Computed values

1. initially bare Si(111), with adatoms and rest atoms (2×2), after adsorbing 10.4 Br per nm², 1.53 nm² cell: RPBE//r2SCAN+rVV10 (remark: a rebuilt layer, which a real surface needn't reach; r2SCAN+rVV10 missed its lab check on level shifts) shift of the vacuum level from the unmodified surface (against the potential deep in the slab) 0.71 eV
2. monolayer H-terminated Ge(111) (one H per top Ge atom) after adsorbing 2.4 HCl molecules per nm², lateral cell area of 1.25 nm²: RPBE//r2SCAN+rVV10 (remark: a rebuilt layer, which a real surface needn't reach; r2SCAN+rVV10 missed its lab check on level shifts) shift of the vacuum level from the unmodified surface (against the potential deep in the slab) 0.71 eV
3. initially clean GaN(10-10) with 1.0 nm⁻² of N replaced, each by 3 Br, lateral cell area of 0.99 nm²: rev-vdW-DF2//r2SCAN+rVV10 shift of the vacuum level from the unmodified surface (against the potential deep in the slab) 0.98 eV
4. initially bare 4H-SiC(11-20) after adsorption of 7.5 O per nm², lateral cell area of 1.07 nm²: RPBE//r2SCAN+rVV10 (remark: a rebuilt layer, which a real surface needn't reach; r2SCAN+rVV10 missed its lab check on level shifts) shift of the vacuum level from the unmodified surface (against the potential deep in the slab) 0.47 eV
5. hydroxylated bixbyite Y2O3(111), with 3.1 bridging OH per nm², after adsorbing 1.0 HCl per nm², 1.94 nm² cell: RPBE//r2SCAN+rVV10 (remark: a rebuilt layer, which a real surface needn't reach) shift of the vacuum level from the unmodified surface (against the potential deep in the slab) 0.31 eV
6. HBr-adsorbed MgO(100) (surface density 8.5 HBr nm⁻², no preadsorbed species), lateral cell area of 1.41 nm²: rev-vdW-DF2//r2SCAN+rVV10 (remark: a rebuilt layer, which a real surface needn't reach) shift of the vacuum level from the unmodified surface (against the potential deep in the slab) 1.97 eV
7. restructured α-cristobalite-phase SiO2(101) with NH2 present, after adsorbing 0.6 HF per square nanometre, lateral cell area of 1.63 nm²: rev-vdW-DF2//r2SCAN+rVV10 (remark: the surface is metastable, as it has a lower form) shift of the vacuum level from the unmodified surface (against the potential deep in the slab) 0.19 eV
8. β-Si3N4(0001) (6.0 OH/nm², 6.0 NH/nm²) after uptake of 2.7 HF/nm², lateral cell area of 1.50 nm²: rev-vdW-DF2//r2SCAN+rVV10 (remark: a rebuilt layer, which a real surface needn't reach; the starting surface has a lower form) shift of the vacuum level from the unmodified surface (against the potential deep in the slab) -1.16 eV
9. initially bare bixbyite In2O3(111), after adsorbing 6.8 H per nm², 1.78 nm² cell: r2SCAN+rVV10 (remark: a rebuilt layer, which a real surface needn't reach; electrons probably enter the slab's conduction band, so it's sensitive to the cell and method) shift of the vacuum level from the unmodified surface (against the potential deep in the slab) -1.18 eV